First-principles data

Q: What does RPBE give for Pb2FeTaO6 [P4/mmm]?
A: The net moment is 0.43 μB/atom.

Q: What does PBEsol give for TiTaAlC [P-3m1] (+3% biaxial strain in the (0001) plane)?
A: The lattice constant a is 3.150 Å, the lattice constant c is 13.51 Å, the density is 7.662 g/cm³, the mean distance to the nearest neighbour is 2.334 Å, the shortest distance from Ta to its first shell of neighbours is 2.184 Å and the longest distance from Ta to its first shell of neighbours is 2.184 Å.

Q: What does PBE give for a sheet of CdPbO2?
A: The hole mass (harmonic mean over directions) is 0.592 m_e.

Q: What does LDA give for cubic SrZrO3?
A: The Poisson's ratio (Hill average) is 0.261, the longitudinal speed of sound in a polycrystal is 7.582 km/s, the transverse speed of sound in a polycrystal is 4.313 km/s and the elastic Debye temperature is 596.1 K.
Experimentally, SrZrO3 (Pnma) has a Poisson's ratio of 0.25.